At the optB88-vdW//rev-vdW-DF2 level, the reaction Ru(chd)(CO)3* + O* → Ru(chd)(CO)2* + CO2* on Ru(10-15) precovered with 5.9 O per nm² (1.69 nm² cell, chd: 1,3-cyclohexadiene) (remark: the same calculation in rev-vdW-DF2 missed its lab check on clean surfaces' barriers; a ligand is bound by another atom than usual; the layer rearranges into a higher form than its reference, and a lower one may exist; an adsorbed state may be short-lived; the barrier may be far too high, as the path may not begin at the reactant's lowest pose; the search may have missed a lower arrangement of the layer) shows an energy barrier measured from the isolated adsorbed reactants of 1.51 eV.

At the r²SCAN on HSE06 geometries level, Zn_La in hexagonal lanthana (space group P3̄m1, no. 164) (charge +1, spin 1, about Cs symmetry, nucleus: La with 7 O at 2.34 to 2.80 Å, 2.76 Å from the atom with the most spin, mean of 2 alike) (remark: a lower, rearranged state exists; the isotropic part lacks core polarization) shows an isotropic HFCC for lanthanum-139 of -8.96 MHz and an anisotropic ¹³⁹La hyperfine coupling constant b (A∥ = a + 2b) of 0.67 MHz.

According to DFT (r2SCAN), a Ga atom (with a share of the trapped electrons; neighbours O at 1.87, 1.89 and 1.89 Å; nearest metal Ga at 2.40 Å; 3.89 Å from the defect) at interstitial H (charge -1; as a hydroxyl; nearest metals Ga at 2.6 Å, In at 2.6 Å, In at 2.6 Å, Ga at 3.1 Å and In at 3.2 Å) in amorphous indium gallium oxide with an atomic In:Ga ratio of 1:1 (remark: such values missed their lab check; a learned potential made the glass; it may ionize in a larger cell; metals trap two of the electrons, and in HSE06 such forms are almost never as stable as charge +1; includes a lasting rearrangement of the glass) has a C_Q(⁷¹Ga) of -19.2 MHz and a ηQ of 0.89.

According to DFT (r2SCAN), the F-43m InSb host with cadmium incorporated at 1.56% of the indium lattice positions (2.3×10²⁰ cm⁻³) (periodically repeated neutral impurities, r2SCAN+rVV10 lattice of the pure host) (remark: not checked against measurements) has a mean linear eigenstrain of the cell of -0.031 %, a fractional lattice constant change divided by dopant number density of -1.37 Å³ and a theoretical lattice-strain contribution to the doping-induced band gap change of 0.006 eV.

At the DFT (PBEsol) level, the band of the bend of OH bonded to two Zn (the lower in wavenumber of 2 such; one mode per cell) at the reacting site after the step O-H* + HfCl4 → O-HfCl3* + HCl on amorphous InGaZnO₄ with 6.9 OH/nm² (in-plane cell area of 1.2 nm²) (remark: not checked against measurements; one small patch, and a learned potential made the glass; the product may have lower forms; rough, from few k-points) shows an IIR per cell (in-plane, x + y) of 21 km/mol.

At the r²SCAN ΔSCF on r²SCAN+rVV10 geometries level, a surface Zn atom (bonded to 4 O; 1.3 Å below the adsorbate-free surface's top heavy atom; one of 2 alike) beside the adsorbed product of the step O-SnMe3* + H2O → O-SnMe2(OH)* + CH4 (earlier: SnMe4 binds at O-H and loses Me as CH4) on ZnO(0001) (wurtzite, hydroxylated, 5.6 bridging OH/nm²) (at a coverage of 0.92/nm²) (remark: its lab check passed, but had no case like this; the slab has an unscreened polarization field; the slab's own field lowers the top's lines by roughly 0.2 eV against the substrate's; the product may have lower forms) shows a Zn 2p3/2 CLS relative to the substrate component of 0.41 eV and an initial-state contribution to the substrate-referenced zinc 2p3/2 binding-energy shift of 0.31 eV.

At the LAK on r²SCAN geometries level, a Ga atom (bonded to 5 O; 3.63 Å from the defect) at an O vacancy holding one H (charge -1; as H on metal; the missing O was bonded to 2 Ga and 1 Zn; nearest metals Ga at 1.4 Å, Ga at 1.8 Å, Zn at 2.8 Å, Ga at 3.2 Å and Ga at 3.3 Å) in amorphous gallium zinc oxide with an atomic Ga:Zn ratio of 5:1 (remark: such values missed their lab check; a learned potential made the glass; metals trap two of the electrons) shows a C_Q(⁷¹Ga) of 14.4 MHz.

At the DFT (r2SCAN) level, an In atom (neighbours O at 2.14, 2.21, 2.21, 2.21, 2.28 and 2.29 Å; nearest metal Ga at 3.05 Å; 3.4 Å from the defect) at interstitial H (charge +1; as a hydroxyl; nearest metals Zn at 2.3 Å, Ga at 2.5 Å, In at 2.6 Å, In at 3.4 Å and In at 3.4 Å) in amorphous multicomponent oxide with In, Ga and Zn cations in a mole ratio of 4:1:1 (remark: such values missed their lab check, which had only other elements; a learned potential made the glass; includes a lasting rearrangement of the glass) shows an indium-115 quadrupolar coupling C_Q of 204 MHz and a ηQ of 0.81.

According to DFT (r2SCAN), an O atom (bonded to 2 In and 2 Zn; 2.97 Å from the defect) at interstitial H (charge -1; as H on metal; nearest metals In at 1.8 Å, In at 1.9 Å, Zn at 2.9 Å, In at 3.0 Å and In at 3.2 Å) in amorphous indium zinc oxide with an atomic In:Zn ratio of 2:1 (remark: such values missed their lab check; a learned potential made the glass; usually not the lowest form at this charge) has a ¹⁷O quadrupole coupling constant (C_Q) of -2.26 MHz and a ηQ of 0.47.

At the r²SCAN+rVV10 level, a loss peak (mostly the O-H stretch of OH bonded to Si) in the infrared difference spectrum (after less before, reacting groups only, field normal to the surface, 20 cm-1 line width) of the step O-SiMe3* + InMe3 → O-InMe2* + SiMe4 (earlier: SiMe3(NMe2) binds at O-H and loses NMe2 as HNMe2) on hydroxylated α-cristobalite SiO₂(101) (single silanols, 4.9 OH/nm²) (in-plane cell area of 1.6 nm²) (remark: not checked against measurements; the product may have lower forms) shows a loss of infrared intensity per cell, expressed as that of a single line of equal height of 31 km/mol.

According to RPBE//r²SCAN+rVV10, the reaction HCl(g) → HCl(surface, split or whole) on HCl/hydroxylated m-ZrO₂(001), θ(HCl) = 1.9 nm⁻², bridging OH before adsorption 7.5 nm⁻² (surface area of 1.07 nm² per cell) (remark: not checked against measurements) has a mean ΔE_rxn from zero up to this coverage of -0.66 eV and an interval-averaged reaction energy (coverage from 0.9/nm² to the current coverage) of -0.67 eV.

According to rev-vdW-DF2, monolayer SnSe2 on a polar monolayer of α-In2Se3-type In2S3 (1×1 on 1×1 cells, the polar layer strained to fit, as the polar layer's dipole switches from away from SnSe2 to toward it) (remark: not checked against measurements; sensitive to the choice of valence shells) has an energy change ΔE of 1.02 meV/Å^2.